crystal	symmetry	system	method	density of states N(E) averaged over approximately EF ± 0.2 eV [states/eV per atom]
orthorhombic PdNiSi₂	No. 31	(100) surface plane, 6.8 Å film	PBE	0.401